First-principles data

Within r2SCAN meta-GGA, LaYCo$_{2}$Si$_{4}$ (lanthanum yttrium cobalt silicide) [Pm, No. 6] is found to have an average QTAIM charge of La of 1.41 e, an average QTAIM charge of Y of 1.68 e, an average QTAIM charge of Co of -0.70 e and an average QTAIM charge of Si of -0.42 e.

Within r2SCAN+U, LiAgNiF4 [Imma] is found to have an average QTAIM charge of Li of 0.92 e, an average QTAIM charge of Ag of 0.75 e, an average QTAIM charge of Ni of 1.48 e and an average QTAIM charge of F of -0.79 e.

Within r2SCAN meta-GGA, TlPdTeO$_{6}$ [P$\bar{3}$1c, No. 163] is found to have an average QTAIM charge of Tl of 1.51 e, an average QTAIM charge of Pd of 1.44 e, an average QTAIM charge of Te of 3.29 e and an average QTAIM charge of O of -1.04 e.

RbAgAc$_{2}$F$_{8}$ (rubidium silver actinium fluoride) [Pmmm, No. 47] was studied in r2SCAN meta-GGA, where its average QTAIM charge of Rb equals 0.90 e, its average QTAIM charge of Ag equals 0.81 e, its average QTAIM charge of Ac equals 2.48 e and its average QTAIM charge of F equals -0.83 e.